DFT results

We ran rSCAN on PtZrSi2 (space group Pmc21, #26) (uniaxial strain ε = +2% along [010]) and found that its volume per atom is 16.6 Å³/atom.